* Sr2MnFeO6 (space group P4/mmm), +1.5% shear strain between [110] and [001]: GGA-PBE magnetic moment 0.67 μB/atom
* Bi2MnAlO6 (space group P4/mmm), at a pressure of 8 GPa: r²SCAN magnetic moment 0.37 μB/atom